DFT results

crystal  case  functional  remark  d(F–W) [Å]  height relative to the topmost heavy atom of the surface before adsorption [Å]
bare (0001)-oriented cobalt surface  F atom (bonded to W) of intact adsorbed WF6, adsorbate coverage of 1.19 per nm²  r2SCAN+rVV10  partly dissociated, with a bond stretched by over 18%  1.87  3.8